Relaxed structures from a DFT study of these cases:
- a layer of atomic F on the Ru/Si-terminated CsCl-type RuSi(110) surface; 5.5 F atoms/nm²
- subsurface interstitial F under the Ru/Si-terminated CsCl-type RuSi(110) surface
- inward diffusion of F at the Ru/Si-terminated CsCl-type RuSi(110) surface
- outward diffusion of F at the Ru/Si-terminated CsCl-type RuSi(110) surface
- the transition state for diffusion of F into the Ru/Si-terminated CsCl-type RuSi(110) surface

They can include metastable forms, forms that only their symmetry keeps from distorting, and reference structures, such as a clean host or a free molecule. Many lattices were held, and may come from another functional. Learned potentials proposed many of the starting structures, and made any amorphous part.

A slab (4 F, 36 Ru and 36 Si atoms), relaxed in rev-vdW-DF2 with the first 24 atoms held:
76
Lattice="8.7915 0 0 -2.9305 8.2887 0 0 0 23.9" pbc="T T F"
Ru 4.396 0 5.5
Si 1.954 0.691 5.5
Ru -0.488 1.381 5.5
Si 5.861 2.072 5.5
Ru 3.419 2.763 5.5
Si 0.977 3.454 5.5
Ru -1.465 4.144 5.5
Si 4.884 4.835 5.5
Ru 2.442 5.526 5.5
Si 0 6.216 5.5
Ru -2.442 6.907 5.5
Si 3.907 7.598 5.5
Si 0 0 7.572
Ru 6.349 0.691 7.572
Si 3.907 1.381 7.572
Ru 1.465 2.072 7.572
Si -0.977 2.763 7.572
Ru 5.373 3.454 7.572
Si 2.93 4.144 7.572
Ru 0.488 4.835 7.572
Si -1.954 5.526 7.572
Ru 4.396 6.216 7.572
Si 1.954 6.907 7.572
Ru -0.489 7.598 7.572
Si 1.949 0.691 9.649
Ru -0.484 1.395 9.645
Ru 3.402 2.76 9.617
Ru -1.461 4.15 9.614
Si 4.869 4.844 9.644
Ru 2.447 5.525 9.622
Ru 6.338 6.911 9.623
Ru 1.475 8.286 9.617
Si 5.853 2.085 9.656
Si 0.985 3.46 9.652
Si 0.003 6.205 9.652
Si 3.903 7.601 9.67
Si 3.915 1.357 11.63
Ru 6.333 0.732 11.726
Si -0.975 2.761 11.738
Ru 5.335 3.493 11.657
Ru 0.513 4.818 11.684
Si 6.832 5.538 11.717
Ru 4.374 6.235 11.699
Si 1.949 6.871 11.716
Ru -0.492 7.587 11.666
Si 5.851 8.276 11.739
Ru 1.516 2.075 11.758
Si 2.941 4.135 11.79
Ru 7.319 4.15 13.645
Ru -0.485 1.401 13.736
Ru -2.453 6.937 13.694
Ru 1.464 8.172 13.673
Si 1.889 0.653 13.811
Ru 2.437 5.527 13.758
Si 3.913 7.649 13.811
F 4.106 2.188 13.93
Si 5.938 2.192 13.933
Si 1.027 3.466 13.907
Si -0.039 6.206 13.855
Si 4.94 4.9 14.006
Ru 3.269 3.643 15.572
Ru 6.287 0.76 15.766
Ru 1.432 1.943 15.775
Ru 0.445 4.882 15.813
Ru 4.331 6.344 15.817
Ru -0.444 7.673 15.77
Si 1.91 7.033 15.942
Si -0.814 2.693 15.952
Ru 5.817 3.733 15.992
Si 5.824 8.226 15.976
Si 4.02 1.509 16.581
Si -1.883 5.818 16.636
Si 2.542 5.039 17.162
F 4.008 1.342 18.206
F -1.882 5.956 18.269
F 2.586 5.026 18.773

A slab (4 F, 36 Ru and 36 Si atoms), relaxed in rev-vdW-DF2 with the first 24 atoms held:
76
Lattice="8.7915 0 0 -2.9305 8.2887 0 0 0 23.9" pbc="T T F"
Ru 4.396 0 5.5
Si 1.954 0.691 5.5
Ru -0.488 1.381 5.5
Si 5.861 2.072 5.5
Ru 3.419 2.763 5.5
Si 0.977 3.454 5.5
Ru -1.465 4.144 5.5
Si 4.884 4.835 5.5
Ru 2.442 5.526 5.5
Si 0 6.216 5.5
Ru -2.442 6.907 5.5
Si 3.907 7.598 5.5
Si 0 0 7.572
Ru 6.349 0.691 7.572
Si 3.907 1.381 7.572
Ru 1.465 2.072 7.572
Si -0.977 2.763 7.572
Ru 5.373 3.454 7.572
Si 2.93 4.144 7.572
Ru 0.488 4.835 7.572
Si -1.954 5.526 7.572
Ru 4.396 6.216 7.572
Si 1.954 6.907 7.572
Ru -0.489 7.598 7.572
Ru 8.282 1.384 9.615
Ru 3.433 2.754 9.628
Si 0.965 3.434 9.642
Ru -1.467 4.148 9.615
Ru 2.456 5.516 9.613
Ru -2.444 6.922 9.623
Si 1.943 0.685 9.662
Si 5.875 2.078 9.657
Si 4.883 4.831 9.65
Si 0.006 6.203 9.654
Si 3.909 7.596 9.665
Ru 1.476 8.278 9.656
Si 6.8 5.55 11.624
Si 8.767 0.061 11.742
Ru 6.385 0.748 11.732
Si 3.895 1.335 11.711
Ru 1.44 2.038 11.658
Ru 5.409 3.499 11.725
Si 2.917 4.133 11.715
Ru 0.502 4.8 11.651
Ru 4.385 6.227 11.701
Ru -0.494 7.542 11.73
Si -0.966 2.791 11.801
Si 1.963 6.903 11.759
Ru 3.396 2.69 13.606
Ru 2.422 5.496 13.712
Ru 6.273 7.099 13.714
Ru 1.519 8.256 13.706
Si 1.992 0.648 13.831
F -1.318 5.01 13.829
Ru -0.445 1.555 13.851
Si 5.812 1.999 13.864
Si 4.759 4.662 13.873
Si 0.127 6.195 13.886
Si 3.9 7.525 13.859
Si 1.079 3.422 14.031
Ru 6.833 3.645 15.334
Ru 6.451 0.594 15.8
Ru 4.571 6.036 15.752
Ru -0.449 7.492 15.767
Ru 1.776 1.932 15.865
Ru 0.647 4.777 15.939
Si 2.076 6.824 15.918
Ru 4.594 2.975 15.968
Si -2.834 8.102 16.007
Si -0.461 2.285 16.4
Si -1.747 5.685 16.694
Si 3.939 0.859 16.813
Si 2.744 4.136 16.803
F -1.873 5.564 18.312
F 4.078 0.658 18.426
F 2.718 4.395 18.414

A slab (4 F, 36 Ru and 36 Si atoms), relaxed in rev-vdW-DF2 with the first 24 atoms held:
76
Lattice="8.7915 0 0 -2.9305 8.2887 0 0 0 23.9" pbc="T T F"
Ru 4.396 0 5.5
Si 1.954 0.691 5.5
Ru -0.488 1.381 5.5
Si 5.861 2.072 5.5
Ru 3.419 2.763 5.5
Si 0.977 3.454 5.5
Ru -1.465 4.144 5.5
Si 4.884 4.835 5.5
Ru 2.442 5.526 5.5
Si 0 6.216 5.5
Ru -2.442 6.907 5.5
Si 3.907 7.598 5.5
Si 0 0 7.572
Ru 6.349 0.691 7.572
Si 3.907 1.381 7.572
Ru 1.465 2.072 7.572
Si -0.977 2.763 7.572
Ru 5.373 3.454 7.572
Si 2.93 4.144 7.572
Ru 0.488 4.835 7.572
Si -1.954 5.526 7.572
Ru 4.396 6.216 7.572
Si 1.954 6.907 7.572
Ru -0.489 7.598 7.572
Ru 4.404 0.001 9.622
Si 1.951 0.692 9.645
Ru 8.297 1.379 9.608
Si 5.864 2.071 9.647
Ru 3.414 2.761 9.616
Si 0.973 3.451 9.649
Ru -1.456 4.15 9.623
Si 4.882 4.832 9.647
Ru 2.441 5.525 9.628
Ru 6.348 6.907 9.626
Si 0.006 6.221 9.652
Si 3.908 7.6 9.653
Si 0.01 0.001 11.738
Ru 6.371 0.699 11.685
Si 3.902 1.391 11.721
Ru 1.433 2.062 11.665
Si 7.805 2.762 11.738
Ru 5.368 3.453 11.667
Si 2.93 4.124 11.728
Ru 0.491 4.84 11.703
Si 6.835 5.524 11.711
Ru 4.391 6.207 11.696
Ru -0.47 7.605 11.68
Si 1.961 6.903 11.756
Ru -0.475 1.387 13.739
Ru 3.389 2.754 13.656
Ru 7.299 4.114 13.694
Ru 2.447 5.516 13.744
Ru -2.421 6.93 13.688
Ru 1.508 8.269 13.693
Si 0.981 3.462 13.843
Si 4.888 4.817 13.845
Si -0.02 6.232 13.831
Si 3.928 7.604 13.828
Si 1.982 0.718 13.864
Si 5.827 2.057 13.863
Ru 6.449 0.71 15.788
Ru 1.396 2.091 15.794
Ru 5.231 3.381 15.784
Ru 0.394 4.862 15.757
Ru 4.465 6.213 15.759
Si 1.981 6.917 15.801
Ru -0.406 7.661 15.777
Si 7.773 2.831 15.874
Si -2.898 8.256 15.873
Si 2.884 4.22 16.223
Si 6.821 5.509 16.401
Si 3.89 1.373 16.679
F 5.026 0.815 17.811
F 2.741 1.808 17.848
F 2.699 4.529 17.84
F 6.813 5.527 18.047

A slab (4 F, 36 Ru and 36 Si atoms), relaxed in rev-vdW-DF2 with the first 24 atoms held:
76
Lattice="8.7915 0 0 -2.9305 8.2887 0 0 0 23.9" pbc="T T F"
Ru 4.396 0 5.5
Si 1.954 0.691 5.5
Ru -0.488 1.381 5.5
Si 5.861 2.072 5.5
Ru 3.419 2.763 5.5
Si 0.977 3.454 5.5
Ru -1.465 4.144 5.5
Si 4.884 4.835 5.5
Ru 2.442 5.526 5.5
Si 0 6.216 5.5
Ru -2.442 6.907 5.5
Si 3.907 7.598 5.5
Si 0 0 7.572
Ru 6.349 0.691 7.572
Si 3.907 1.381 7.572
Ru 1.465 2.072 7.572
Si -0.977 2.763 7.572
Ru 5.373 3.454 7.572
Si 2.93 4.144 7.572
Ru 0.488 4.835 7.572
Si -1.954 5.526 7.572
Ru 4.396 6.216 7.572
Si 1.954 6.907 7.572
Ru -0.489 7.598 7.572
Ru -0.486 1.381 9.624
Ru 3.418 2.76 9.631
Si 0.98 3.45 9.646
Ru 7.315 4.138 9.617
Si 4.881 4.834 9.649
Ru 2.445 5.526 9.602
Si 0.005 6.219 9.644
Ru -2.437 6.91 9.614
Si 3.902 7.596 9.65
Ru 1.46 8.287 9.617
Si 1.954 0.688 9.65
Si 5.86 2.073 9.652
Ru 0.498 4.836 11.644
Ru 6.336 0.693 11.671
Si 3.9 1.406 11.746
Ru 1.462 2.062 11.701
Si -0.977 2.77 11.737
Ru 5.374 3.453 11.701
Si 2.94 4.131 11.746
Si -1.951 5.528 11.708
Ru 4.395 6.205 11.658
Si 1.946 6.926 11.738
Ru -0.493 7.6 11.687
Si 5.853 8.284 11.731
Ru 4.388 0.001 13.713
Ru 8.272 1.375 13.713
Ru 3.405 2.801 13.744
Ru -1.414 4.152 13.67
Ru 2.427 5.562 13.662
Ru 6.307 6.932 13.68
Si 0.99 3.446 13.808
Si 4.898 4.859 13.843
Si 0.002 6.172 13.805
Si 1.977 0.676 13.874
Si 5.82 2.072 13.876
Si 3.892 7.605 13.851
Ru 5.557 3.586 15.733
Ru 6.4 0.752 15.782
Ru 1.413 1.971 15.794
Ru 0.609 4.798 15.767
Ru 4.287 6.175 15.76
Si 1.913 6.964 15.818
Ru -0.579 7.458 15.778
Si -0.9 2.832 15.869
Si 5.775 8.168 15.866
Si 2.94 3.856 16.182
Si -1.826 5.451 16.511
Si 2.977 0.914 17.279
F 4.615 1.293 17.403
F 3.491 3.922 17.761
F 6.823 5.427 18.147
F 2.634 0.841 18.852

A slab (4 F, 36 Ru and 36 Si atoms), relaxed in rev-vdW-DF2 with the first 24 atoms held:
76
Lattice="8.7915 0 0 -2.9305 8.2887 0 0 0 23.9" pbc="T T F"
Ru 4.396 0 5.5
Si 1.954 0.691 5.5
Ru -0.488 1.381 5.5
Si 5.861 2.072 5.5
Ru 3.419 2.763 5.5
Si 0.977 3.454 5.5
Ru -1.465 4.144 5.5
Si 4.884 4.835 5.5
Ru 2.442 5.526 5.5
Si 0 6.216 5.5
Ru -2.442 6.907 5.5
Si 3.907 7.598 5.5
Si 0 0 7.572
Ru 6.349 0.691 7.572
Si 3.907 1.381 7.572
Ru 1.465 2.072 7.572
Si -0.977 2.763 7.572
Ru 5.373 3.454 7.572
Si 2.93 4.144 7.572
Ru 0.488 4.835 7.572
Si -1.954 5.526 7.572
Ru 4.396 6.216 7.572
Si 1.954 6.907 7.572
Ru -0.489 7.598 7.572
Si 1.967 0.68 9.648
Ru 8.304 1.376 9.617
Si 5.852 2.067 9.649
Ru 3.426 2.757 9.619
Ru 7.323 4.13 9.644
Si 4.886 4.833 9.649
Ru 2.443 5.528 9.614
Ru -2.437 6.899 9.623
Ru 1.464 8.286 9.618
Si 0.983 3.443 9.66
Si 0.008 6.213 9.667
Si 3.905 7.608 9.653
Si 2.927 4.168 11.633
Si 0 0.004 11.733
Ru 6.332 0.706 11.678
Ru 1.499 2.026 11.686
Si -0.978 2.771 11.742
Ru 5.313 3.444 11.749
Ru 0.527 4.801 11.713
Si -1.935 5.542 11.713
Ru 4.4 6.219 11.678
Si 1.945 6.95 11.713
Ru -0.47 7.573 11.686
Si 3.894 1.404 11.788
Ru 4.381 0.034 13.748
Ru 8.277 1.395 13.683
Ru -1.464 4.143 13.674
Ru 2.417 5.676 13.683
Ru -2.444 6.964 13.686
Si 4.994 4.922 13.805
Si -0.035 6.184 13.83
Si 3.917 7.624 13.829
Si 5.799 2.086 13.911
F 2.753 3.42 13.947
Si 1.929 0.695 13.983
Si 0.902 3.343 13.951
Ru 3.622 1.952 15.586
Ru 6.357 0.654 15.796
Ru 5.442 3.663 15.761
Ru 0.503 4.809 15.778
Ru 4.371 6.158 15.753
Ru -0.438 7.501 15.82
Si 7.652 2.898 15.938
Si 2.014 6.79 15.931
Ru 1.066 1.888 15.979
Si 5.86 8.032 15.982
Si 2.773 4.05 16.591
Si -1.868 5.631 16.667
Si 4.224 0.473 17.157
F 2.784 4.226 18.215
F -1.951 5.527 18.298
F 4.246 0.503 18.77

A slab (4 F, 36 Ru and 36 Si atoms), relaxed in rev-vdW-DF2 with the first 24 atoms held:
76
Lattice="8.7915 0 0 -2.9305 8.2887 0 0 0 23.9" pbc="T T F"
Ru 4.396 0 5.5
Si 1.954 0.691 5.5
Ru -0.488 1.381 5.5
Si 5.861 2.072 5.5
Ru 3.419 2.763 5.5
Si 0.977 3.454 5.5
Ru -1.465 4.144 5.5
Si 4.884 4.835 5.5
Ru 2.442 5.526 5.5
Si 0 6.216 5.5
Ru -2.442 6.907 5.5
Si 3.907 7.598 5.5
Si 0 0 7.572
Ru 6.349 0.691 7.572
Si 3.907 1.381 7.572
Ru 1.465 2.072 7.572
Si -0.977 2.763 7.572
Ru 5.373 3.454 7.572
Si 2.93 4.144 7.572
Ru 0.488 4.835 7.572
Si -1.954 5.526 7.572
Ru 4.396 6.216 7.572
Si 1.954 6.907 7.572
Ru -0.489 7.598 7.572
Ru 4.399 0.004 9.615
Si 1.951 0.695 9.649
Ru -0.484 1.384 9.616
Si 5.858 2.072 9.649
Ru 3.4 2.758 9.623
Si 0.976 3.456 9.649
Ru -1.466 4.143 9.617
Si 4.881 4.837 9.649
Ru 2.451 5.53 9.618
Si 0.007 6.216 9.646
Ru 6.34 6.904 9.62
Si 3.904 7.599 9.653
Ru 6.363 0.701 11.673
Si 3.905 1.401 11.741
Ru 1.437 2.067 11.71
Si 7.813 2.759 11.718
Ru 5.356 3.46 11.66
Si 2.938 4.129 11.741
Ru 0.504 4.838 11.667
Si -1.949 5.531 11.719
Ru 4.39 6.211 11.7
Si 1.956 6.89 11.746
Ru -0.487 7.603 11.658
Si 5.861 8.276 11.734
Ru -1.451 4.107 13.641
Ru 3.424 2.752 13.714
Ru 2.425 5.535 13.724
Ru -2.425 6.941 13.684
Ru 1.474 8.265 13.667
Si 1.963 0.705 13.812
Ru 8.263 1.367 13.756
Si -0.035 6.237 13.814
Si 3.905 7.609 13.844
Si 5.82 2.072 13.855
Si 0.988 3.491 13.884
Si 4.866 4.852 13.865
Ru 5.511 3.557 15.75
Ru 6.236 0.671 15.778
Ru 1.4 2.086 15.792
Si 7.756 2.762 15.838
Ru 0.347 4.87 15.798
Ru 4.528 6.273 15.762
Si 1.949 6.815 15.822
Ru -0.434 7.684 15.761
Si -2.925 8.281 15.923
Si 3.823 1.61 16.234
Si -1.89 5.723 16.514
Si 1.965 3.903 17.259
F 3.521 4.556 17.361
F 4.126 1.709 17.869
F 6.755 5.689 18.15
F 1.663 3.773 18.836
